{"formula": "reaction Ru(PhEt)(chd)* → Ru(PhEt)* + chd* on Ru(10-15)", "case": "PhEt: ethylbenzene, chd: 1,3-cyclohexadiene", "xc": "harmonic transition-state theory on r2SCAN+rVV10//rev-vdW-DF2", "remark": "the same calculation in rev-vdW-DF2 missed its lab check on barriers; an adsorbate's ring lies on the surface, and has nearly left its metal", "base-10 logarithm of the per-site reverse rate constant in s⁻¹ at 300 °C and unit coverages": 0.4}
{"formula": "step from cyclo[CH(O)CHCHCHCHCH]* and O* (initial state) to cyclo[CCHCHCH(O)CHCH]* and OH* (final state) on the Ir(100) facet", "xc": "harmonic transition-state theory on rev-vdW-DF2", "remark": "this method missed its lab check on barriers; the barrier may be too low, as DFT didn't follow the whole path", "base-10 logarithm of the per-site reverse rate constant in s⁻¹ at 300 °C and unit coverages": 2.9}